Simulation summary

compound, space group, case, functional, computed band gap [eV]
Sc4TiN5, I4/mmm, "(110) surface, 8.8 Å thin film", DFT-HSE06, 0.00